DFT results

We ran rev-vdW-DF2 on ordered PbSe$_{0.75}$Te$_{0.25}$ (#99) and found that its lattice constant a is 4.426 angstrom, its cell length c is 12.57 angstrom, its mass per unit volume is 8.047 g/cm³ and its average nearest-neighbor distance is 3.043 angstrom.